DFT results

Ti4InSiN2 [P-6m2] by PBEsol -> lowest optical phonon at the zone centre (negative if imaginary) 82.17 cm⁻¹, resistivity from phonons at 300 K (in the basal plane) 25.72 μΩ cm, resistivity from phonons at 300 K (along c) 60.09 μΩ cm, electron-phonon coupling constant λ 0.431, electrons' mean free path at 300 K 5.118 nm
La2ScZn [P4mm, No. 99] by HSE06 (remark: doubtful: it relaxed to a cell whose proportions differ from the given one's by over 8%) -> lowest optical phonon at the zone centre (negative if imaginary) 66.86 cm⁻¹